First-principles data

Within r²SCAN, orthorhombic SmCoGe2 (space group Cmcm, #63) (element: Co) is found to have an average Co 2p3/2 screening shift of -0.10 eV.